First-principles data

Q: What does SevenNet-l3i5 (machine-learned potential) give for Fe4Pd3Ni [I4/mmm] (+1.6% biaxial strain in the (001) plane, other dimensions held)?
A: The E(ε) − E(0) is 7.347 meV/atom and the average in-plane stress (σxx + σyy)/2 (tensile > 0) is 5.429 GPa.

Task: estimate the GGA-PBEsol result for CoRh2Pd2 [#139].
Answer: net spin moment 0.48 μB per atom